{"formula": "Cu6ZnGe", "sg": "P-6m2", "xc": "DFT-r2SCAN", "remark": "metallic, and in good metals electrons carry most of the heat", "electronic thermal conductivity from the Wiedemann–Franz law at room temperature [W m-1 K-1]": 100, "B/G": 3.10, "longitudinal speed of sound [km s⁻¹]": 4.87, "transverse sound velocity [km s⁻¹]": 2.31, "average sound velocity [km s⁻¹]": 2.60, "Debye temperature (ΘD) [K]": 337, "minimum lattice thermal conductivity κ_min [W m-1 K-1]": 1.0}
{"formula": "Y3AuAl3Ge2", "sg": "P-62m, no. 189", "xc": "DFT-r2SCAN", "450 nm reflectance [%]": 55, "550 nm reflectance [%]": 51, "633 nm reflectance [%]": 50, "650 nm reflectance [%]": 51}
{"formula": "BaSrVS4", "sg": "P2_1/m, no. 11", "xc": "r2SCAN+rVV10", "shear elastic modulus [GPa]": 15.7, "Young's modulus E [GPa]": 41.3, "Poisson's ratio": 0.31, "crystal density [g/cm³]": 3.70, "bulk modulus of elasticity [GPa]": 34.7, "universal anisotropy": 2.4}
{"formula": "TiTc", "sg": "Pm-3m", "xc": "DFT-r2SCAN", "unscreened Drude plasma energy [eV]": 7.74, "energy of the lowest-lying plasmon [eV]": 11.09, "percentage of solar radiation absorbed by an opaque slab [%]": 36, "visible light transmittance of a 10 nm film [%]": 22, "average interband contribution to Im(ε) in the 800–2500 nm range": 26}
{"formula": "9M-barium iridium trioxide", "xc": "DFT-r2SCAN", "real dielectric function ε1(633 nm)": 3.5, "imaginary part of the dielectric function at 633 nm": 0.95}
{"formula": "C17H14N2O2", "sg": "P-1", "xc": "r2SCAN+rVV10", "mean atomic volume [Å3/atom]": 9}
{"formula": "Ca2Ni16Ga", "sg": "R3m, no. 160", "xc": "DFT-r2SCAN", "average Bader charge of Ca [e]": 1.37, "average Bader charge of Ni [e]": -0.20, "average Bader charge of Ga [e]": 0.43}
{"formula": "In2WO6", "sg": "P2/c, no. 13", "xc": "r2SCAN shifted to the HSE06 gap", "n (λ = 589 nm, E at 25° to c)": 2.15, "nb(589 nm)": 2.22, "refractive index at 589 nm for light polarized at 18° to a": 2.26}
{"formula": "La2Ni3Ga", "sg": "Fmmm, no. 69", "xc": "DFT-r2SCAN", "partial DOS of La 5d states at EF per eV and La atom": 0.77, "partial DOS of La 4f states at EF per eV and La atom": 0.086, "partial DOS of Ni 3d states at EF per eV and Ni atom": 0.54, "partial DOS of Ga 4s states at EF per eV and Ga atom": 0.067, "partial DOS of Ga 4p states at EF per eV and Ga atom": 0.73}
{"formula": "Li3AlSiO5", "sg": "Pna2_1, no. 33", "xc": "r2SCAN + spin-orbit coupling", "SOC-induced valence-band spin splitting [meV]": 0.00, "conduction band spin-splitting energy [meV]": 0.00}
{"formula": "Li2LaCeF8", "sg": "I-4, no. 82", "xc": "r2SCAN+U", "Ce atomic magnetic moment μ(Ce) [μ_B]": 0.95}
{"formula": "tellurium disulfide", "sg": "R-3m, no. 166", "xc": "r2SCAN+rVV10", "EFG Vzz (Te) [×10²¹ V/m²]": 1.31, "tellurium electric field gradient (EFG) asymmetry parameter": 0.00, "EFG Vzz (S) [×10²¹ V/m²]": -0.31, "sulfur electric field gradient (EFG) asymmetry parameter": 0.00, "S quadrupolar coupling constant CQ (absolute value) [MHz]": 0.516, "highest S NQR frequency [MHz]": 0.258}